Simulation summary

Crystal & Symmetry & Method & Remark & net magnetization [μB per atom] \\
\hline
rhombohedral NaLiTa2O6 & R3 & r2SCAN & - & 0.0 \\
TiMn2N & P4/mmm & r²SCAN+rVV10 & the magnetic order is undecided & 0.0 \\
orthorhombic KVMoF6 & Ima2 & r²SCAN+U & the magnetic order is undecided & 0.3 \\
tetragonal LiCrTeS & I41md & PBE & - & 0.0 \\
hexagonal Hf2W3Fe & P63/mmc & r2SCAN & - & 0.0 \\
orthorhombic SrMnCl5 & Pmmm & r²SCAN+U & - & 0.0 \\
rhombohedral CrMoF6 & R-3 & r2SCAN & - & 0.0 \\
hexagonal BaTa2O6 & P63/mcm & r2SCAN & - & 0.0 \\